r2SCAN run on interstitial H near the interface of monoclinic HfO2(001) on amorphous SiO2, 3.2 Å into the amorphous SiO2 from interface 2, bonded to 1 O at charge +1, bonded to 1 Si at charge -1 (remark: one site in one model; one charge is only metastable; its depth differs with its charge; the same calculation in HSE06 missed its lab check) finished: E_t − E_V (+1/0, m-HfO2) = 5.11 eV